Simulation summary

With transition-state theory on CCSD(T)//PBE0-D3(BJ), we obtain for the gas-phase reaction Si(OiPr)4 → Si(OH)(OiPr)3 + propene (remark: not checked against measurements) a log10 of the high-pressure-limit rate constant in s⁻¹ at 200 °C of -14.3, a log10 of the high-pressure-limit rate constant in s⁻¹ at 300 °C of -9.2 and a log10 of the high-pressure-limit rate constant in s⁻¹ at 400 °C of -5.7.
With transition-state theory on PBE0-D3(BJ), we obtain for the gas-phase reaction BMe2(OiPr) → BMe2(OH) + propene (remark: not checked against measurements) a log10 of the high-pressure-limit rate constant in s⁻¹ at 200 °C of -13.7, a log10 of the high-pressure-limit rate constant in s⁻¹ at 300 °C of -8.8 and a log10 of the high-pressure-limit rate constant in s⁻¹ at 400 °C of -5.4.